With GGA-PBEsol, we obtain for iron lead fluoride (FePbF₆) (space group #148) an elastic stiffness constant C13 of 31.45 GPa, an elastic stiffness constant C33 of 48.89 GPa, an elastic stiffness constant C44 of 42.86 GPa, a maximum atom-resolved spin moment of 3.350 Bohr magnetons, a Poisson's ratio (Voigt–Reuss–Hill average) of 0.260 and a speed of sound (longitudinal, polycrystalline) of 3.859 km/s.

With Stillinger-Weber (force field), we obtain for Hg₅S₂SeTe₂ (space group #160) a wavenumber of the lowest-lying optical phonon at the Brillouin zone centre (negative if imaginary) of 24.66 1/cm.

With HSEsol, we obtain for Ni2CuGa (space group P4/mmm) (+6.75% shear strain between [110] and [001]) a calculated band gap of 0.00 eV.

With HSE06, we obtain for Pt5Al (space group P-62m) a formation enthalpy of -0.47 eV/atom.